First-principles data

formula  space group  system  method  remark  result
NiAs-type chromium(II) sulfide  P6₃/mmc  fixed TiS cell  r²SCAN  doubtful  Poisson's ratio (Hill average) -0.158
BaLa₃Te₄  Cmmm  -  PET-MAD-S 1.6 (machine-learned potential)  -  energy of formation -1.88 eV per atom